{"formula": "zircon-type ScPO4", "sg": "I41/amd", "case": "-0.5% biaxial strain in the (001) plane", "xc": "DFT-LDA", "hole conductivity effective mass (directional harmonic mean) [m0]": 2.056, "elastic strain energy [meV per atom]": 0.511, "mean in-plane stress σ_∥ (positive = tensile) [GPa]": -1.640}
{"formula": "orthorhombic cesium calcium iodide", "sg": "#62", "xc": "revPBE", "hole conductivity effective mass (directional harmonic mean) [m0]": 0.922}
{"formula": "ordered Si0.75Ge0.25O2", "sg": "#47", "case": "+1.5% [100] uniaxial strain, lateral dimensions fixed", "xc": "DFT (PBEsol)", "hole conductivity effective mass (directional harmonic mean) [m0]": 1.238, "elastic strain energy [meV per atom]": 3.449, "uniaxial stress (tension positive) [GPa]": 9.424}
{"formula": "tantalum pentoxide (Ta2O5)", "sg": "#12", "case": "-1% (100) biaxial strain", "xc": "optB86b-vdW", "hole conductivity effective mass (directional harmonic mean) [m0]": 1.276}